At the HSE06 on r2SCAN geometries level, an O atom (bonded to 3 In and 1 Ga; 2.97 Å from the defect) at interstitial H (charge -1; as a hydroxyl; nearest metals In at 2.6 Å, In at 2.7 Å, In at 2.7 Å, In at 2.8 Å and In at 2.9 Å) in amorphous In-Ga-Zn oxide (In:Ga:Zn = 10:1:1) (remark: such values missed their lab check; a learned potential made the glass; it may ionize in a larger cell; metals trap two of the electrons, and in HSE06 such forms are almost never as stable as charge +1) shows a C_Q(¹⁷O) of -2.49 MHz.
At the LAK on r2SCAN geometries level, an O atom (bonded to 3 In; 3.46 Å from the defect) at an O vacancy (charge 0; the missing O was bonded to 2 In and 2 Zn; nearest metals In at 1.8 Å, Zn at 2.0 Å, Zn at 2.1 Å, In at 2.4 Å and Zn at 3.2 Å) in amorphous In-Ga-Zn-O (In:Ga:Zn = 3:1:1) (remark: such values missed their lab check; a learned potential made the glass) shows a C_Q(¹⁷O) of 5.66 MHz.
According to GGA-PBEsol, wurtzite Al0.75Sc0.25N in which Zn replaces 2.08% of the cations and O replaces 2.08% of the anions (σ = 0, single SQS configuration, Al35Sc12ZnN47O) (remark: the same calculation in r2SCAN+rVV10 missed its lab check) has a square of the thickness-mode electromechanical coupling factor k_t of 17.8 %.
According to LDA + Kubo-Greenwood on PBEsol geometries, C randomly substituted for N in TiN (Fm-3m) (N-site fraction 24%, overall site fraction 12.0/100, no phonons, direction-averaged) (remark: not checked against measurements) has a residual resistivity ρ_0 of 7.2 μΩ cm and a residual resistivity per unit defect concentration of 0.60 μΩ cm per % of sites.
At the r2SCAN+rVV10 level, a surface Si atom (bonded to 3 Si, and to C of the adsorbate; 1.9 Å below the adsorbate-free surface's top heavy atom) beside reacted AlEt3 (split into C4H10AlCl (with Cl from the slab, with no bond to the surface) and C2H5 (on Si)) on Cl–Si(100)(2×1) with one Si–Cl bond per dimer atom (surface coverage 0.85 nm⁻²) (remark: other products may be lower) shows a minimum bond distance r_min(Si–Si) of 2.37 Å, a largest bond length d(Si–Si) of 2.40 Å and a length of the Si-C bond to the adsorbed species of 1.88 Å.
According to r2SCAN meta-GGA, Ir substituted at the Ta position in non-crystalline Ta50N32O18 (site-averaged) (remark: a learned potential made the glass) has an Ir Bader charge of -0.41 e, a Bader region volume of the Ir atom of 18.0 Å^3, a μ(Ir) of 0.0 μ_B and a nearest-neighbor distance of Ir of 2.04 Å.
According to scalar-relativistic ωB97M-V, an isolated neutral As–Sr atom pair (state: lowest found, energy reference: free atoms) (remark: not checked against measurements) has an interatomic potential at 2.2 Å of 0.620 eV and an interatomic potential at 2.4 Å of -0.227 eV.
According to HSE06-D3(BJ)//r2SCAN+rVV10, tetrakis(dimethylamido)hafnium adsorbed on a full inhibitor layer of 3-hexyne (bound by hexyne + H* → C6H11*; 2.8 per nm²) on Cu2O(100) with bridging OH at an areal density of 5.6/nm², standing in for copper's native oxide (1.43 nm² supercell) (remark: not checked against measurements) has an energy change on adsorption of the intact molecule (negative if bound) of -0.60 eV.